PBE run on YbBaPCl (R3m) finished: conduction-band effective mass = 0.48 m_0
SCAN run on β-sodium disulfide, -3% isotropic strain within the (11-20) plane finished: conduction-band effective mass = 0.67 m_0